First-principles data

crystal, symmetry, system, theory, remark, result
SmNa3Br6, No. 148, -, the free ion's multiplets, -, free f ion's effective moment at 300 K 1.6 μB
AlBeScC2, No. 156, -, r2SCAN, -, bulk modulus 184 GPa
Pt7K2, No. 166, -, r2SCAN, -, energy of formation -0.2 eV per atom
"Rh3Sn/Rh(111) at −1% strain, 60 °C, 100 Pa", -, -, our DFT code (PBE), counted from water less hydrogen, energy of adsorbed O 1.15 eV
Zn2Cu3Sr, No. 191, -, r2SCAN, -, volume 17 Å³ per atom
ScCaGe2(100) slab, No. 11, -, r2SCAN, -, surface energy 1.1 J/m²
magnesium monoiodide(10-13) slab, No. 164, -, r²SCAN+rVV10, perhaps lowered by a distortion, surface energy 0.2 J/m²
ThLa2Na3, No. 164, -, BEEF-vdW, -, density 4.43 g/cm³; states at Fermi level 0.96 per eV per atom
ZrNa2N2(0001) slab, No. 164, -, r²SCAN+rVV10, -, work function 2.4 eV
PdLa, No. 225, no spin, r2SCAN, -, density 7.45 g/cm³; cohesive energy 4.79 eV/atom; states at Fermi level 0.587 per eV per atom
BPO4 (ATS topology) at T = 380 K and p = 8 bar, -, -, PBE-D3(BJ), -, energy above the quartz form 2.84 kJ/mol per T
Ca2ZnGe2OS6, P-421m, -, r2SCAN, -, volume 21 Å³ per atom
Cu–0.22% Zr with a grain size of 60 nm and Σ5(310) grain boundaries, -, -, VASP (PBEsol) with Borisov's relation, -, solute left in the grains 0.032 at%; segregation energy -1.75 eV
V2BN, Cmcm, -, r²SCAN+rVV10, -, density 6.04 g/cm³; energy above competing phases 45 meV/atom; cohesive energy 6.38 eV/atom; states at Fermi level 0.46 per eV per atom
BP, P3m1, -, r2SCAN, -, net moment 0.0 μB per atom
samarium aluminate, No. 167, -, r2SCAN, 4f moments left out, net moment 0.0 μB per atom